## GaN, Ca–Sc complex (Ca$_\text{Ga}$–Sc$_\text{Ga}$), charge +1, spin 1, about Cs symmetry, nucleus: N with 4 Ga at 1.93 to 1.96 Å, 2.89 Å from the atom with the most spin, mean of 2 alike
HSE results
net p spin on the atom (in its PAW sphere): 0.051 electrons

## monoclinic ZrO$_2$ in P2$_1$/c, Co incorporated on the Zr sublattice, charge +1, spin 2, about C1 symmetry, nucleus: O with 1 Co at 2.02 Å and 3 Zr at 2.17 to 2.51 Å, 2.02 Å from the atom with the most spin
HSE results
remark: a lower, rearranged state exists; the ground state is unsure
net p spin on the atom (in its PAW sphere): -0.014 electrons

## HfSiO4 in I41/amd, Si on Hf's site next to Ti on Hf's site, charge +1, spin 1/2, about C1 symmetry, nucleus: O with 1 Si at 1.68 Å and 1 Hf at 2.16 Å, with the most spin
HSE results
net p spin on the atom (in its PAW sphere): 0.634 electrons

## α-Al$_2$O$_3$ in R$\bar{3}$c, C–Ca complex (C$_\text{Al}$–Ca$_\text{Al}$), charge -1, spin 1/2, about C1 symmetry, nucleus: O with 1 C at 1.34 Å, 2 Al at 1.89 to 2.10 Å and 1 Ca at 2.11 Å, 1.34 Å from the atom with the most spin
HSE results
net p spin on the atom (in its PAW sphere): 0.046 electrons

## monoclinic HfO$_2$ in P2$_1$/c, F–In complex (F$_\text{O}$–In$_\text{Hf}$), charge -1, spin 1/2, on the O site with 3 Hf at a mean 2.08 Å, about C1 symmetry, nucleus: O with 3 Hf at 2.10 to 2.16 Å and 1 In at 2.33 Å, 2.33 Å from the atom with the most spin
HSE results
remark: this charge is never the stable one
net p spin on the atom (in its PAW sphere): 0.031 electrons

## ZrHfO$_4$ in Pc, Sr–Y complex (Sr$_\text{Hf}$–Y$_\text{Hf}$), polar orthorhombic phase, Hf and Zr in alternate (001) planes, charge 0, spin 1/2, about C1 symmetry, nucleus: O with 2 Zr at 2.11 to 2.13 Å, 1 O at 2.30 Å and 1 Sr at 2.45 Å, with the most spin
HSE results
remark: a lower, rearranged state exists
net p spin on the atom (in its PAW sphere): 0.573 electrons

## AlN, Li–Ti complex (Li$_\text{Al}$–Ti$_\text{Al}$), charge 0, spin 1/2, about Cs symmetry, nucleus: N with 4 Al at 1.89 to 1.90 Å, 2.89 Å from the atom with the most spin
HSE results
net p spin on the atom (in its PAW sphere): 0.032 electrons